DFT results

According to r²SCAN, Cr segregated at the Σ5 (210)[001] symmetric tilt grain boundary in fcc Rh (Rh substitutional site, 3.7 Å off the boundary plane, 1 solute/0.81 nm²) (remark: this method missed its lab check) has a segregation energy from a substitutional site in bulk Rh (negative if bound) of 0.02 eV. At the r²SCAN level, interfacial In in the Rh(111)/Si3N4(0001) coincidence interface (beta polymorph of Si3N4) (Rh-site substitutional solute 3.2 Å off the interface plane, 1 solute per 1.56 nm², 25:3 surface-cell ratio, 30° in-plane rotation, Si3N4 under 2% and 2% strain) (remark: not checked against measurements; an idealized interface, with no sites tried inside the Si3N4) shows a segregation energy from a substitutional site in bulk Rh (negative if bound) of -0.47 eV. According to r²SCAN, W at the coincidence boundary between Rh (111) and Ti (0001) (replacing the most compressed Rh, coverage one solute atom per 1.00 nm², 16:13 matching of surface cells, rotation 13.9°, Ti strain 1.6% and 1.6%) (remark: not checked against measurements; an idealized interface, with no sites tried inside the Ti) has a segregation energy from a substitutional site in bulk Rh (negative if bound) of 0.38 eV. At the RPBE level, interfacial W at coincident Rh(111)/w-AlN(000-1) (N-terminated) (0.75 nm² of interface per solute atom, surface cell ratio 4:3, relative rotation 30°, residual AlN strain -0.1% / -0.1%) (remark: not checked against measurements; an idealized interface, with no sites tried inside the AlN) shows a segregation energy from a substitutional site in bulk Rh (negative if bound) (most stable site) of -0.26 eV. At the r²SCAN level, Al at the Rh(111)/TiN(001) coincidence interface (1.00 nm² of interface per solute atom, surface cell ratio 16:11, relative rotation 4.3°, residual TiN strain 2.4% / -0.8%) (remark: not checked against measurements; an idealized interface, with no sites tried inside the TiN) shows a segregation energy from a substitutional site in bulk Rh (negative if bound) (most stable site) of -0.14 eV. According to r²SCAN, W at the coincidence interface of Rh(111) with bcc Ta(110) (substituting on the most compressed Rh site, one solute atom per 0.75 nm², matched at 6:5 surface cells, rotated by 19.5°, Ta strained by -0.4% and -2.4%) (remark: not checked against measurements; an idealized interface, with no sites tried inside the Ta) has a segregation energy from a substitutional site in bulk Rh (negative if bound) of 0.16 eV. According to rev-vdW-DF2, Ti at the CSL interface of Rh(111) with two graphene layers (1 solute per 0.81 nm², 13:16 surface-cell coincidence, twist 13.9°, graphene strain -1.6% and -1.6%) (remark: not checked against measurements; an idealized interface, with no sites tried inside the graphene) has a segregation energy from a substitutional site in bulk Rh (negative if bound) (most stable site) of -0.43 eV.